First-principles data

According to r²SCAN, SiC (F-43m) (in tension along [211], other stresses relaxed) (remark: on a coarse k-mesh that may miss the band edges) has a band-gap energy at the highest point of the r2SCAN stress–strain curve of 1.32 eV.